Simulation summary

non-polar orthorhombic HfO2 (space group Pbcn) doped with 12.5 cat.% Ce, clamped to the polar phase's (001) plane at -2% biaxial strain, in its own lowest orientation, one quasi-random Hf28Ce4O64 cell by r2SCAN+rVV10 -> cell volume normalized per cation site 36.25 Å^3, average biaxial film stress σf (compressive negative) -3.0 GPa
wurtzite-structure GaN containing 4.17 at.% magnesium and 4.17 at.% germanium relative to total cations, stress-free, one quasi-random Ga44Mg2Ge2N48 cell, lowest unconstrained path found for polarization reversal in 48 formula units by r2SCAN+rVV10 -> volume per cation at the transition state 23.26 Å^3, (c/a)_TS 1.650, computed band gap (at the transition state) 2.23 eV
polar orthorhombic ZrO2 (space group Pca2_1) with 6.25% of the cations replaced by Ca and 12.5% by Ta, stress-free, one quasi-random Zr26Ta4Ca2O64 cell, uniform polarization reversal with the polar and spacer layers swapping roles by r2SCAN+rVV10 (remark: the band's highest image may be no saddle; another path to the same state is lower) -> volume per cation at the transition state 36.05 Å^3, computed band gap (at the transition state) 4.32 eV
polar orthorhombic (Pca21) Hf0.5Zr0.5O2 with Ca on 3.12% of the cation sites and W on 3.12% of the cation sites, stress-free, one quasi-random Hf15Zr15CaWO64 cell, lowest unconstrained path found for polarization reversal in 32 formula units by r2SCAN+rVV10 -> volume per cation at the transition state 33.49 Å^3, computed band gap (at the transition state) 3.24 eV
tetragonal (P42/nmc) Hf0.5Zr0.5O2 with Sc on 12.5% of the cation sites and W on 6.25% of the cation sites, stress-free, one quasi-random Hf13Zr13Sc4W2O64 cell by r2SCAN+rVV10 (remark: the tetragonal cell is distorted, and is tetragonal only on average) -> cell volume normalized per cation site 33.54 Å^3
polar orthorhombic Hf0.5Zr0.5O2 (space group Pca2_1) with 6.25% of the cations replaced by Sr and 6.25% by W, stress-free, one quasi-random Hf14Zr14Sr2W2O64 cell, uniform polarization reversal with the polar and spacer layers swapping roles by r2SCAN+rVV10 -> volume per cation at the transition state 34.23 Å^3, computed band gap (at the transition state) 2.96 eV
wurtzite-structure GaN containing 12.5 at.% magnesium and 4.17 at.% tungsten relative to total cations, stress-free, one quasi-random Ga40Mg6W2N48 cell, uniform polarization reversal through the layered hexagonal structure by r2SCAN+rVV10 -> volume per cation at the transition state 22.45 Å^3, (c/a)_TS 1.389, computed band gap (at the transition state) 1.50 eV
polar orthorhombic HfO2 with Ti substituting for 12.5% of the cations, (001) film at 0% biaxial strain, one quasi-random Hf28Ti4O64 cell, uniform polarization reversal through the tetragonal structure by r2SCAN+rVV10 -> volume per cation at the transition state 32.65 Å^3, computed band gap (at the transition state) 3.52 eV
HfO2 + 6.25 at.% Gd (cation basis), orthorhombic Pbca, antipolar, with 1.56% of O sites empty to balance the dopant charge, clamped to the polar phase's (001) plane at +3% biaxial strain, in its own lowest orientation, one quasi-random Hf30Gd2O63 cell by r2SCAN+rVV10 -> cell volume normalized per cation site 34.42 Å^3, average biaxial film stress σf (compressive negative) 10.5 GPa
polar orthorhombic ZrO2 (space group Pca2_1) with 6.25% of the cations replaced by Ge and 6.25% by Sn, stress-free, one quasi-random Zr28Ge2Sn2O64 cell, lowest unconstrained path found for polarization reversal in 32 formula units by r2SCAN+rVV10 -> volume per cation at the transition state 34.06 Å^3, computed band gap (at the transition state) 4.41 eV
In-substituted polar orthorhombic ZrO2 with In on 6.25% of cation sites and 1.56% of the O sites vacant to compensate it, (001) film at +2% biaxial strain, one quasi-random Zr30In2O63 cell, uniform polarization reversal with oxygen crossing the cation planes, through Pbcm by r2SCAN+rVV10 -> volume per cation at the transition state 34.02 Å^3, computed band gap (at the transition state) 3.53 eV
wurtzite Zn0.67Mg0.33O with S on 2.08% of the anion sites, stress-free, one quasi-random Zn32Mg16O47S cell, lowest unconstrained path found for polarization reversal in 48 formula units by r2SCAN+rVV10 -> volume per cation at the transition state 22.71 Å^3, (c/a)_TS 1.309, computed band gap (at the transition state) 2.05 eV
wurtzite Al0.75Sc0.25N alloyed with Si at 4.17% of the metal sites and C at 4.17% of the non-metal sites, stress-free, one quasi-random Al34Sc12Si2C2N46 cell, uniform polarization reversal through the layered hexagonal structure by r2SCAN+rVV10 -> volume per cation at the transition state 21.39 Å^3, (c/a)_TS 1.297, computed band gap (at the transition state) 2.21 eV
polar Pca2₁ Hf0.5Zr0.5O2 with cation-site La and anion-site H fractions of 3.12% and 1.56% respectively, stress-free, one quasi-random Zr16Hf15LaO63H cell, uniform polarization reversal with oxygen crossing the cation planes, through Pbcm by r2SCAN+rVV10 -> volume per cation at the transition state 33.04 Å^3, computed band gap (at the transition state) 4.50 eV
polar orthorhombic HfO2 (space group Pca2_1) with 3.12% of the cations replaced by Ca and 3.12% by W, stress-free, one quasi-random Hf30CaWO64 cell, uniform polarization reversal with oxygen crossing the cation planes, through Pbcm by r2SCAN+rVV10 -> volume per cation at the transition state 32.44 Å^3, computed band gap (at the transition state) 2.77 eV
cubic zinc blende AlN with As replacing 2.08% of the anions, stress-free, Al48N47As cell by r2SCAN+rVV10 -> cell volume normalized per cation site 21.17 Å^3
scandium and molybdenum co-doped o-HfO2 (Pbcn), dopant contents 12.5% Sc and 6.25% Mo of cation sites, stress-free, one quasi-random Hf26Sc4Mo2O64 cell by r2SCAN+rVV10 -> cell volume normalized per cation site 36.18 Å^3
wurtzite ZnO with S on 2.08% of the anion sites, stress-free, Zn48O47S cell, uniform polarization reversal through the layered hexagonal structure by r2SCAN+rVV10 -> volume per cation at the transition state 22.72 Å^3, (c/a)_TS 1.309, computed band gap (at the transition state) 1.28 eV
Mn-substituted wurtzite ZnO (16.7% cation-site substitution), stress-free, one quasi-random Zn40Mn8O48 cell, lowest unconstrained path found for polarization reversal in 48 formula units by r2SCAN+rVV10 (remark: an electronic state is unsure) -> volume per cation at the transition state 24.36 Å^3, (c/a)_TS 1.599
wurtzite-structure GaN containing 8.33 at.% zinc and 8.33 at.% titanium relative to total cations, (0001) film at -2% biaxial strain, one quasi-random Ga40Zn4Ti4N48 cell, uniform polarization reversal through the layered hexagonal structure by r2SCAN+rVV10 -> volume per cation at the transition state 21.89 Å^3, (c/a)_TS 1.646, computed band gap (at the transition state) 2.15 eV
polar orthorhombic HfO2 (space group Pca2_1) with 6.25% of the cations replaced by La and 6.25% by Nb, (001) film at -2% biaxial strain, one quasi-random Hf28La2Nb2O64 cell, uniform polarization reversal through the tetragonal structure by r2SCAN+rVV10 -> volume per cation at the transition state 32.91 Å^3, computed band gap (at the transition state) 3.63 eV
Be-Si co-doped h-BN-like GaN (12.5% Be, 12.5% Si of cation sites), constrained to be planar, stress-free, one quasi-random Ga36Be6Si6N48 cell by r2SCAN+rVV10 -> cell volume normalized per cation site 20.92 Å^3, lattice constant ratio (c/a) 1.460
zinc blende ZnS doped with 50% Mg on the cation sites, stress-free, one quasi-random Zn24Mg24S48 cell by r2SCAN+rVV10 -> cell volume normalized per cation site 41.77 Å^3
wurtzite-structure AlN containing 8.33 at.% zinc and 8.33 at.% germanium relative to total cations, stress-free, one quasi-random Al40Zn4Ge4N48 cell, uniform polarization reversal through the layered hexagonal structure by r2SCAN+rVV10 -> volume per cation at the transition state 19.86 Å^3, (c/a)_TS 1.285, computed band gap (at the transition state) 2.84 eV
wurtzite Al0.67Sc0.33N alloyed with Si at 8.33% of the metal sites and C at 8.33% of the non-metal sites, stress-free, one quasi-random Al28Sc16Si4C4N44 cell, uniform polarization reversal through the layered hexagonal structure by r2SCAN+rVV10 -> volume per cation at the transition state 21.94 Å^3, (c/a)_TS 1.287, computed band gap (at the transition state) 1.64 eV
polar orthorhombic Hf0.5Zr0.5O2 with Sn substituting for 6.25% of the cations, (111) film at +2% biaxial strain, one quasi-random Hf15Zr15Sn2O64 cell, uniform polarization reversal with oxygen crossing the cation planes, through Pbcm by r2SCAN+rVV10 -> volume per cation at the transition state 33.66 Å^3, computed band gap (at the transition state) 4.21 eV
wurtzite-structure ZnO containing 25 at.% sodium and 25 at.% indium relative to total cations, stress-free, one quasi-random Zn24Na12In12O48 cell by r2SCAN+rVV10 -> cell volume normalized per cation site 26.05 Å^3, lattice constant ratio (c/a) 1.452, u_avg (wurtzite internal parameter) 0.4151